At the DFT-r2SCAN level, Cu3NiTe4 [No. 215] shows a theoretical E_gap of 0.00 eV.